Calculated properties

| formula | case | functional | remark | result |
|---|---|---|---|---|
| Cu2O(100) with 5.6 bridging OH per nm² (a model of copper's native oxide) | reaction Ru(tmm)(CO)3 → C7H5O3Ru* + H* (by C-H scission; Ru(tmm)(CO)3 = tricarbonyl(trimethylenemethane)ruthenium), 1.43 nm² cell, gas at 10 Pa | transition-state theory on rev-vdW-DF2//r²SCAN+rVV10 | this method missed its lab check on sticking probabilities; a lower path may exist; with estimated vibrations | log10[k(250 °C)/s⁻¹] for the adsorbed precursor state reacting -1.6 |
| interstitial O₂ molecule in 5:1:3 amorphous In-Ga-Zn oxide (ratio In:Ga:Zn) | site: beside a void, form at q = 0: triplet O₂, metal bonds: none on either O | HISS | a learned potential made the glass; not checked against measurements, and a related check on crystals missed; one site in one model | effective electron correlation energy (U) 0.40 eV |